Hf_Mo at a ⟨100⟩-type edge dislocation in cubic molybdenum in Im$\bar{3}$m, No. 229 (Burgers vector b = ⟨100⟩, ξ = ⟨011⟩, glide on (011), linear defect density of 1 per 8.9 Å) was studied in DFT (PBEsol), where its nearest-neighbor distance of Hf in the bulk equals 2.76 Å and its Lowdin charge of Hf, bulk equals -0.17 e.